r2SCAN meta-GGA gives a phosphorus substitutional on oxygen (P_O) in Rb3WO3F3 (R3) (1 in 9) a net magnetic moment of the simulation cell (spin only) of 1 μ_B and a maximum atom-resolved spin moment of 0.482 μ_B. DFT-LDA gives Te substituting for I in BiSeI (P21/m) (1 in 8) (remark: doubtful) a net magnetic moment of the simulation cell (spin only) of 0.187 μ_B and a maximum atom-resolved spin moment of 0.037 μ_B. DFT (PBEsol) gives a tin substitutional on calcium (Sn_Ca) in CaLa2RuO6 (P2_1/c) (1 in 4) a net magnetic moment of the simulation cell (spin only) of 6 μ_B and a maximum atom-resolved spin moment of 0.973 μ_B. r2SCAN meta-GGA predicts that a neutral arsenic antisite on the indium site (As_In) (site 3 of 6) in In6GaNAs6 (P1) (42-atom cell) (remark: doubtful) has a net magnetic moment of the simulation cell (spin only) of 0.222 μ_B and a maximum atom-resolved spin moment of 0.039 μ_B. DFT (PBEsol) predicts that As substituting for Zn in ilmenite-type ZnTiO3 (R-3) (1 in 8) has a net magnetic moment of the simulation cell (spin only) of 0.975 μ_B and a maximum atom-resolved spin moment of 0.202 μ_B. DFT (PBEsol) predicts that a neutral missing zinc atom (v_Zn) (site 3 of 6) in CdZn3S3Te (P3m1) (48-atom cell) (remark: doubtful) has a net magnetic moment of the simulation cell (spin only) of 0.187 μ_B and a maximum atom-resolved spin moment of 0.036 μ_B. HSE06 hybrid DFT predicts that Mn substituting for Pd (10-fold site) in Pd5S2 (P-1) (1 in 20) has a net magnetic moment of the simulation cell (spin only) of 4.262 μ_B and a maximum atom-resolved spin moment of 4.329 μ_B. WC gives neutral interstitial nitrogen (N_i) in NaBa4B3N6 (Im-3m) (28-atom cell) a net magnetic moment of the simulation cell (spin only) of 1 μ_B and a maximum atom-resolved spin moment of 0.381 μ_B. mBEEF predicts that a neutral missing aluminum atom (v_Al) (next to 10 Al and 2 Cr) in CrAl7 (Fm-3m) (32-atom cell) (remark: doubtful) has a net magnetic moment of the simulation cell (spin only) of 14.76 μ_B. r2SCAN+rVV10 gives an antimony substitutional on selenium (Sb_Se) in Ag2InGaSe2Te2 (C2) (1 in 8) a net magnetic moment of the simulation cell (spin only) of 1 μ_B and a maximum atom-resolved spin moment of 0.241 μ_B. DFT (PBEsol) predicts that a niobium substitutional on tellurium (Nb_Te) in tellurium trioxide (P6_322) (1 in 12) has a net magnetic moment of the simulation cell (spin only) of 0.997 μ_B and a maximum atom-resolved spin moment of 0.075 μ_B. r2SCAN meta-GGA predicts that a tin substitutional on niobium (Sn_Nb) in palmierite-type Ba3Nb2O8 (R-3m) (1 in 4) has a net magnetic moment of the simulation cell (spin only) of 1 μ_B and a maximum atom-resolved spin moment of 0.281 μ_B. DFT-LDA predicts that a chromium substitutional on magnesium (Cr_Mg) in B4 magnesium selenide (1 in 24) has a net magnetic moment of the simulation cell (spin only) of 4 μ_B and a maximum atom-resolved spin moment of 3.692 μ_B. r2SCAN+D3(BJ) predicts that a neutral missing tin atom (v_Sn) (site 2 of 2) in ZrSn4Se10 (P-3m1) (45-atom cell) (remark: doubtful: the cell's symmetry or starting geometry may have kept it from a lower structure) has a net magnetic moment of the simulation cell (spin only) of 0.222 μ_B and a maximum atom-resolved spin moment of 0.064 μ_B. r2SCAN+rVV10 gives Mn substituting for Si in B20 CoSi (P213) (1 in 16) a net magnetic moment of the simulation cell (spin only) of 7.092 μ_B and a maximum atom-resolved spin moment of 3.614 μ_B. MVS gives a ruthenium substitutional on yttrium (Ru_Y) (site 1 of 2) in cubic yttria (Ia-3) (1 in 16) a net magnetic moment of the simulation cell (spin only) of 0.999 μ_B and a maximum atom-resolved spin moment of 0.832 μ_B. DFT (PBEsol) gives a sodium substitutional on silicon (Na_Si) in β-cristobalite silicon dioxide (I-42d) (1 in 16) a net magnetic moment of the simulation cell (spin only) of 3 μ_B and a maximum atom-resolved spin moment of 0.465 μ_B. r2SCAN meta-GGA gives a neutral missing tin atom (v_Sn) (site 2 of 2) in MoPd12Sn3 (P4/mmm) (32-atom cell) (remark: doubtful) a net magnetic moment of the simulation cell (spin only) of 1.703 μ_B. HSE06 hybrid DFT predicts that a thallium substitutional on mercury (Tl_Hg) in Mg2HgSe3 (Cc) (1 in 6) (remark: doubtful) has a net magnetic moment of the simulation cell (spin only) of 1 μ_B. LDA+U predicts that a cadmium substitutional on aluminum (Cd_Al) (site 1 of 2) in In3AlO6 (R-3) (1 in 4) has a net magnetic moment of the simulation cell (spin only) of 0.999 μ_B and a maximum atom-resolved spin moment of 0.106 μ_B. DFT (PBEsol) predicts that C substituting for N (next to 2 Ga and 2 In) in InGa3N4 (Pmm2) (1 in 16) has a net magnetic moment of the simulation cell (spin only) of 0.960 μ_B and a maximum atom-resolved spin moment of 0.317 μ_B. r2SCAN meta-GGA predicts that a neutral As vacancy in GaAl3P3As (Pm) (32-atom cell) (remark: doubtful: the moment doesn't fit the electron count, so bands are partly filled on this k-mesh) has a net magnetic moment of the simulation cell (spin only) of 0.694 μ_B and a maximum atom-resolved spin moment of 0.124 μ_B. vdW-DF2 predicts that a neutral Cu-on-Fe antisite in Cu2FeSiSe4 (Fmm2) (32-atom cell) (remark: doubtful: the moment doesn't fit the electron count, so bands are partly filled on this k-mesh) has a net magnetic moment of the simulation cell (spin only) of 3.288 μ_B and a maximum atom-resolved spin moment of 2.940 μ_B. mBEEF predicts that a neutral missing chlorine atom (v_Cl) in LuWO4Cl (P-1) (42-atom cell) has a net magnetic moment of the simulation cell (spin only) of 1 μ_B and a maximum atom-resolved spin moment of 0.223 μ_B.